DFT results

We ran HSE06 on orthorhombic Y2GaTe in Cmcm (remark: without scattering by electrons; metallic, and in good metals electrons carry most of the heat; the lattice part leaves out scattering by electrons, so may be too high) and found that its lattice thermal conductivity along the a axis at room temperature from the Boltzmann transport equation with HSE06 is 10.68 W/(m K), its lattice thermal conductivity κb at room temperature from HSE06 BTE calculations is 3.74 W/(m K), its BTE-predicted c-direction phonon thermal conductivity κph at room temperature in HSE06 is 10.82 W/(m K), its isotropic average of κl at room temperature in the absence of isotopic disorder (HSE06 Boltzmann transport calculation) is 8.59 W/(m K) and its highest principal lattice thermal conductivity at room temperature from the Peierls–Boltzmann equation with the HSE06 hybrid functional is 10.82 W/(m K).
When TlCuHfSe3 in Cmcm is calculated with HSE06, the lattice thermal conductivity along the a axis at room temperature from the Boltzmann transport equation with HSE06 is 1.13 W/(m K), the lattice thermal conductivity κb at room temperature from HSE06 BTE calculations is 0.25 W/(m K), the BTE-predicted c-direction phonon thermal conductivity κph at room temperature in HSE06 is 0.89 W/(m K), the cutoff MFP giving half of the total lattice thermal conductivity at room temperature by the BTE with the HSE06 hybrid functional is 3.0 nm, the isotropic average of κl at room temperature in the absence of isotopic disorder (HSE06 Boltzmann transport calculation) is 0.76 W/(m K) and the HSE06-BTE ratio of four-phonon to total scattering for heat-conducting modes at room temperature is 22.4 %.
When triclinic NiV2Te2O10 in P-1 is calculated with HSE06 (remark: without scattering by spins), the lattice thermal conductivity along the a axis at room temperature from the Boltzmann transport equation with HSE06 is 1.94 W/(m K), the lattice thermal conductivity κb at room temperature from HSE06 BTE calculations is 3.11 W/(m K), the BTE-predicted c-direction phonon thermal conductivity κph at room temperature in HSE06 is 2.98 W/(m K), the isotropic average of κl at room temperature in the absence of isotopic disorder (HSE06 Boltzmann transport calculation) is 2.71 W/(m K) and the highest principal lattice thermal conductivity at room temperature from the Peierls–Boltzmann equation with the HSE06 hybrid functional is 3.17 W/(m K).
We ran HSE06 on MgZnTi2O6 in R3 and found that its lattice thermal conductivity along the a axis at room temperature from the Boltzmann transport equation with HSE06 is 6.24 W/(m K), its lattice thermal conductivity κb at room temperature from HSE06 BTE calculations is 6.24 W/(m K), its BTE-predicted c-direction phonon thermal conductivity κph at room temperature in HSE06 is 5.30 W/(m K), its cutoff MFP giving half of the total lattice thermal conductivity at room temperature by the BTE with the HSE06 hybrid functional is 43.8 nm, its isotropic average of κl at room temperature in the absence of isotopic disorder (HSE06 Boltzmann transport calculation) is 5.98 W/(m K) and its HSE06-BTE ratio of four-phonon to total scattering for heat-conducting modes at room temperature is 11.0 %.
When orthorhombic ScInN2 in Pmc21 is calculated with HSE06, the lattice thermal conductivity along the a axis at room temperature from the Boltzmann transport equation with HSE06 is 59.29 W/(m K), the lattice thermal conductivity κb at room temperature from HSE06 BTE calculations is 39.36 W/(m K), the BTE-predicted c-direction phonon thermal conductivity κph at room temperature in HSE06 is 44.70 W/(m K), the cutoff MFP giving half of the total lattice thermal conductivity at room temperature by the BTE with the HSE06 hybrid functional is 185.7 nm, the isotropic average of κl at room temperature in the absence of isotopic disorder (HSE06 Boltzmann transport calculation) is 47.98 W/(m K) and the HSE06-BTE ratio of four-phonon to total scattering for heat-conducting modes at room temperature is 3.6 %.
When cubic CaAl2O4 in Fd-3m is calculated with HSE06, the lattice thermal conductivity along the a axis at room temperature from the Boltzmann transport equation with HSE06 is 8.44 W/(m K), the lattice thermal conductivity κb at room temperature from HSE06 BTE calculations is 8.44 W/(m K), the BTE-predicted c-direction phonon thermal conductivity κph at room temperature in HSE06 is 8.44 W/(m K), the cutoff MFP giving half of the total lattice thermal conductivity at room temperature by the BTE with the HSE06 hybrid functional is 20.6 nm, the isotropic average of κl at room temperature in the absence of isotopic disorder (HSE06 Boltzmann transport calculation) is 8.47 W/(m K) and the HSE06-BTE ratio of four-phonon to total scattering for heat-conducting modes at room temperature is 3.3 %.